DFT results

crystal & symmetry & system & method & remark & result \\
\hline
HgGa$_4$Sb$_4$Te & R3m & +1% uniaxial strain parallel to [11$\bar{2}$0] & DFT-PBEsol & without LO-TO splitting & top optical phonon 215 cm-1 \\
TaSnSe$_2$ & P$\bar{6}$m2 & -0.75% uniaxial strain parallel to [1$\bar{1}$00] & DFT (r2SCAN) & - & lowest optical phonon at the zone centre (negative if imaginary) 31.99 cm⁻¹ \\